{"formula": "ScGaAl2O6", "sg": "R3", "xc": "DFT (PBE)", "hole mass (harmonic mean over directions) [m_e]": 1.686, "shear modulus (Hill average) [GPa]": 99.91, "Young's modulus (Hill average) [GPa]": 257.3, "elastic constant C11 [GPa]": 367.3, "elastic constant C12 [GPa]": 160.6}
{"formula": "CdMg2ZnS3Se", "sg": "Cm", "case": "+1.2% biaxial strain in the (001) plane", "xc": "r2SCAN meta-GGA", "hole mass (harmonic mean over directions) [m_e]": 0.552, "energy relative to the unstrained cell [meV/atom]": 1.132, "mean in-plane stress, positive in tension [GPa]": 0.681}
{"formula": "Pb5Ge3O8", "sg": "Cm", "case": "at 1 GPa", "xc": "DFT-LDA", "hole mass (harmonic mean over directions) [m_e]": 2.236}
{"formula": "In2S3", "case": "sheet, on the lattice of Sb2S3", "xc": "DFT (PBEsol)", "hole mass (harmonic mean over directions) [m_e]": 0.596}
{"formula": "Mg3Cd2Zn3Se8", "sg": "Cmm2", "xc": "PBE+D3(BJ)", "hole mass (harmonic mean over directions) [m_e]": 0.327}
{"formula": "La2ScAl3O9", "sg": "Cmmm", "xc": "DFT (PBE)", "hole mass (harmonic mean over directions) [m_e]": 0.867}
{"formula": "α-AlF3", "case": "at 8 GPa", "xc": "WC", "remark": "doubtful", "hole mass (harmonic mean over directions) [m_e]": 3.772}
{"formula": "Zn7S4Se3", "sg": "R3m", "case": "+1.6% biaxial strain in the (0001) plane", "xc": "r2SCAN meta-GGA", "hole mass (harmonic mean over directions) [m_e]": 0.424, "energy relative to the unstrained cell [meV/atom]": 4.677, "mean in-plane stress, positive in tension [GPa]": 2.322}
{"formula": "Pb3SnTi2O9", "sg": "Cm", "case": "+1% uniaxial strain along [010], other dimensions held", "xc": "DFT-LDA", "hole mass (harmonic mean over directions) [m_e]": 0.607, "energy relative to the unstrained cell [meV/atom]": 1.050, "uniaxial stress, positive in tension [GPa]": 2.699}
{"formula": "Si2N2O", "sg": "Imm2", "xc": "r2SCAN meta-GGA", "remark": "doubtful", "hole mass (harmonic mean over directions) [m_e]": 2.233}
{"formula": "PbSnBr6", "sg": "R3", "xc": "r2SCAN+D3(BJ)", "hole mass (harmonic mean over directions) [m_e]": 1.615}
{"formula": "Cd6S5Se", "sg": "P3m1", "xc": "DFT-LDA", "hole mass (harmonic mean over directions) [m_e]": 0.285, "shear modulus (Hill average) [GPa]": 18.11, "Young's modulus (Hill average) [GPa]": 49.80, "elastic constant C11 [GPa]": 92.39, "elastic constant C12 [GPa]": 57.17}
{"formula": "Cu2GaAlO4", "sg": "P-3m1", "xc": "PBEsol+U", "remark": "doubtful", "hole mass (harmonic mean over directions) [m_e]": 2.946}
{"formula": "Ga2AlPAs2", "sg": "I-4m2", "case": "-3.6% biaxial strain in the (100) plane", "xc": "DFT-LDA", "hole mass (harmonic mean over directions) [m_e]": 0.195, "energy relative to the unstrained cell [meV/atom]": 30.32, "mean in-plane stress, positive in tension [GPa]": -6.355}
{"formula": "Li8S3O", "sg": "Pm-3m", "case": "+2.25% biaxial strain in the (001) plane", "xc": "DFT (PBE)", "hole mass (harmonic mean over directions) [m_e]": 0.792, "energy relative to the unstrained cell [meV/atom]": 4.631, "mean in-plane stress, positive in tension [GPa]": 2.353}
{"formula": "half-Heusler TaFeSb", "xc": "DFT (PBEsol)", "hole mass (harmonic mean over directions) [m_e]": 0.926, "shear modulus (Hill average) [GPa]": 97.20, "Young's modulus (Hill average) [GPa]": 249.6, "elastic constant C11 [GPa]": 355.2, "elastic constant C12 [GPa]": 111.1}
{"formula": "SnGeO4", "sg": "Pmn21", "xc": "GLLB-SC", "hole mass (harmonic mean over directions) [m_e]": 1.711}
{"formula": "Li2BiNbO6", "sg": "R3", "xc": "revPBE", "remark": "doubtful", "hole mass (harmonic mean over directions) [m_e]": 6.055}
{"formula": "InGa3O6", "sg": "Cm", "xc": "DFT (PBE)", "remark": "doubtful", "hole mass (harmonic mean over directions) [m_e]": 1.523}
{"formula": "LaLu3O6", "sg": "P3m1", "xc": "r2SCAN meta-GGA", "remark": "doubtful", "hole mass (harmonic mean over directions) [m_e]": 1.421}
{"formula": "rock salt TlBr", "case": "on the lattice of TlI", "expt.": "unstrained TlBr (cubic, Pm-3m): hole mass 0.7 m_e (polaron)", "xc": "PBE+SOC", "hole mass (harmonic mean over directions) [m_e]": 0.638}
{"formula": "MgZnSn2O6", "sg": "R3", "xc": "DFT (PBEsol)", "hole mass (harmonic mean over directions) [m_e]": 2.003}
{"formula": "Mg2Br3F", "case": "sheet", "xc": "DFT (PBEsol)", "hole mass (harmonic mean over directions) [m_e]": 0.594}
{"formula": "InSc2AlN4", "sg": "P-4m2", "case": "+0.75% biaxial strain in the (001) plane", "xc": "AM05", "remark": "doubtful", "hole mass (harmonic mean over directions) [m_e]": 7.567}